Calculated properties

RhNbSe₂Te₂ [Pm] by r2SCAN+D3(BJ) => near-Fermi-level density of states (DOS, window half-width ≈ 0.2 eV) 0.142 states/eV per atom
Ru₂Si [Pnma], (010) face, 6.0 Å thick layer by HSE (remark: doubtful: it includes the strain energy of another functional's geometry) => surface energy per unit area 2.5 J/m²
N₂SI₂ [P2₁/c], freestanding sheet, 2-layer stack by MS1 => theoretical minimum vertical band gap 1.957 eV
Mg₂LaPd [Cmcm] by optB88-vdW => near-Fermi-level density of states (DOS, window half-width ≈ 0.4 eV) 0.564 states/eV per atom
Ba₂Al₇Ge [P4̄m2], Cᵢ (q = 0), supercell of 40 atoms by r2SCAN+SOC => near-Fermi-level density of states (DOS, window half-width ≈ 0.4 eV) 0.256 states/eV per atom
VPt₂S₄Te₂ [P1̄], Te_V (q = 0), relative to the pure elements, supercell of 36 atoms by vdW-DF (remark: doubtful: it includes the strain energy of another functional's geometry) => defect formation energy 3.3 eV
Ta3Cr5N4 [P4mm] by MS1 (remark: doubtful) => near-Fermi-level density of states (DOS, window half-width ≈ 0.4 eV) 0.311 states/eV per atom, spin polarization around the Fermi energy -14.89 %, largest atomic spin magnetic moment 2.477 Bohr magnetons
Hf₅N₄ [I4/m] by r²SCAN => volume per atom 13 Å³/atom